crystal & symmetry & functional & remark & net magnetic moment [μB per atom] & measured \\
\hline
strontium vanadium telluride SrVTe$_3$ & P6$_3$/mmc & DFT (PBE) & - & 0.24 & - \\
potassium copper oxide KCu$_3$O$_2$ & R-3m & r2SCAN meta-GGA & - & 0.00 & - \\
ThIn intermetallic & Pm-3m & r2SCAN meta-GGA & - & 0.33 & - \\
NaMg$_6$Zn$_6$ intermetallic & P6/mmm & r2SCAN meta-GGA & - & 0.00 & - \\
calcium silver manganese chloride CaAg$_2$MnCl$_6$ & P2$_1$/m & r2SCAN+U & the magnetic order is undecided & 0.50 & - \\
RaMnO(BO$_3$) & Pnma & r2SCAN+U+rVV10 & the magnetic order is undecided & 0.57 & - \\
rubidium telluride Rb$_5$Te$_3$ & I4/m & r2SCAN+rVV10 & - & 0.00 & - \\
cubic perovskite RbUO$_3$ & - & r2SCAN meta-GGA & - & 0.00 & - \\
yttrium aluminum fluoride YAlF$_6$ & R-3 & r2SCAN0 & - & 0.00 & - \\
BaSrSF$_2$ & P3m1 & HSE06 hybrid DFT & - & 0.00 & - \\
Mn$_2$Sn intermetallic & P6$_3$/mmc & r2SCAN meta-GGA & - & 0.00 & saturation moment per atom = 0.9 μB \\
SrPdH3 & Pm-3m & r2SCAN meta-GGA & - & 0.00 & - \\
calcium manganese oxide Ca$_3$Mn$_4$O$_8$ & R-3m & r2SCAN meta-GGA & - & 0.00 & - \\
potassium beryllium sulfide K$_2$BeS$_2$ & P2$_1$/c & r2SCAN meta-GGA & - & 0.00 & - \\
stishovite (silicon(IV) oxide) & - & HSEsol & - & 0.00 & - \\
tantalum nickel telluride TaNiTe & P2$_1$/m & r2SCAN+rVV10 & - & 0.00 & - \\